Computed values

PET-OMat-S (machine-learned potential) gives Cd5Hg2S6Se in Imm2 (+2% [100] uniaxial strain) an energy relative to the unstrained cell of 1.568 meV/atom and a uniaxial stress, positive in tension of 0.935 GPa.
r²SCAN gives Sr3V2O8 in R-3m (under biaxial strain of +3% in the (10-10) plane) an energy relative to the unstrained cell of 12.45 meV/atom and a mean in-plane stress, positive in tension of 4.344 GPa.
vdW-DF2 predicts that Mg2PbSiSb4 in I-4 ((001) in-plane biaxial strain of +1.6%, no out-of-plane cell relaxation) has an energy relative to the unstrained cell of 3.838 meV/atom and a mean in-plane stress, positive in tension of 1.019 GPa.
r²SCAN gives CaZr2TeO8 in Cmmm (under biaxial strain of +3% in the (001) plane) an energy relative to the unstrained cell of 22.03 meV/atom and a mean in-plane stress, positive in tension of 8.818 GPa.